{"compound": "clean TiN(100)", "system": "reaction [C3H5O]* + Ru(tmm)(CO)3 → [C3H5O]Ru(tmm)(CO)2* + CO (Ru(tmm)(CO)3 = tricarbonyl(trimethylenemethane)ruthenium) at a full inhibitor layer of acetone (bound by acetone → C3H5O* + ½ H2; 3.4 per nm²), less one molecule per cell,, surface cell area 1.78 nm², p = 10 Pa", "method": "transition-state theory on optB88-vdW//r²SCAN+rVV10", "remark": "not checked against measurements; with estimated vibrations", "activation energy of the reaction from the adsorbed state, from the local Arrhenius slope at 250 °C [eV]": 1.39, "base-10 logarithm of the unimolecular rate constant from the adsorbed state in s⁻¹ at 250 °C": -0.3, "log10 of the reverse rate constant in s⁻¹ at 250 °C": 8.9, "−k_B d ln k_des/d(1/T) of the gaseous product at 250 °C [eV]": 0.34, "decadic logarithm of the rate constant for release of the gaseous product from the surface in s⁻¹ at 250 °C": 12.8, "base-10 logarithm of the reactive sticking coefficient, 250 °C": -10.8}
{"compound": "bare W(110) surface", "system": "reaction Mo(cht)(CO)3 → Mo(cht)(CO)2* + CO* (Mo(cht)(CO)3 = tricarbonyl(cycloheptatriene)molybdenum) at a full inhibitor layer of butanal (bound by butanal → C4H7O* + ½ H2; 4.0 per nm²), less one molecule per cell,, A = 1.48 nm² per cell", "method": "r²SCAN+rVV10", "remark": "not checked against measurements; a higher saddle may lie on the way; from a constrained structure, not a true saddle; the inhibitors move aside, over an unknown barrier", "E_TS relative to the separated reactants [eV]": -2.65, "ΔE‡ (from the adsorbed state) [eV]": 0.55, "inhibitor-induced shift in transition-state energy (inhibited minus uninhibited surface, each at its best site) [eV]": 3.43}
{"compound": "bare Ru(0001) surface", "system": "reaction C4H7O2* + H2O → nPrCOOH + OH* at a full inhibitor layer of butanoic acid (bound by nPrCOOH → C4H7O2* + ½ H2; 6.3 per nm²), A = 1.57 nm² per cell", "method": "r²SCAN+rVV10", "remark": "the saddle may be that of another motion", "d_TS(H–O) of the bond formed in the reaction [Å]": 0.98, "O–H separation at the saddle point for the bond that breaks [Å]": 2.88, "shorter of the two scissile oxygen–ruthenium bond distances at the transition state [Å]": 2.17, "oxygen–ruthenium distance in the transition state for the longer of the two such bonds broken in the reaction [Å]": 2.18, "lower bound on the saddle-point imaginary frequency [cm-1]": 115, "zero-point correction to the TS energy referenced to the separated reactants [eV]": 0.10}
{"compound": "(101)-oriented α-cristobalite SiO2 with single ≡Si–OH groups at a surface concentration of 4.9 nm⁻²", "system": "reaction O-H* + HfCp(NMe2)3 → O-Hf(C5H5)(NMe2)2* + HNMe2 (HfCp(NMe2)3 = (cyclopentadienyl)tris(dimethylamido)hafnium), surface cell area 1.63 nm², p = 10 Pa", "method": "transition-state theory on HSE06-D3(BJ)//r²SCAN+rVV10", "remark": "r2SCAN+rVV10 missed its lab check on sticking probabilities; a lower path may exist", "log₁₀ of the net reaction rate per surface site (s⁻¹) at 150 °C, side reactions ignored": 4.1, "log₁₀ of the net reaction rate per surface site (s⁻¹) at 250 °C, side reactions ignored": 4.1, "log₁₀ of the net reaction rate per surface site (s⁻¹) at 350 °C, side reactions ignored": 4.0, "log₁₀ of the net reaction rate per surface site (s⁻¹) at 450 °C, side reactions ignored": 3.8}
{"compound": "bare Cu(110)", "system": "reaction MoO2Cl2 → MoO2Cl* + Cl* at a full inhibitor layer of butanethiol (bound by BuSH → C4H9S* + ½ H2; 5.6 per nm²), 1.08 nm² cell", "method": "rev-vdW-DF2//r²SCAN+rVV10", "remark": "not checked against measurements; the inhibitors move aside, over an unknown barrier", "reaction energy before product desorption, relative to the separated reactants [eV]": 0.01}
{"compound": "amorphous HfO2 with 6.7 OH per nm²", "system": "HfCl4 adsorbed on a full inhibitor layer of 1,2-ethanedithiol (bound by ethanedithiol + OH* → C2H5S2* + H2O; 3.3 per nm²), 1.19 nm² cell, gas at 10 Pa", "method": "transition-state theory on ωB97M-V//r²SCAN+rVV10", "remark": "not checked against measurements; one patch of a glass that a learned potential made; with estimated vibrations", "base-10 logarithm of the equilibrium fractional coverage of the intact adsorbate at 250 °C, without reactions": -2.1}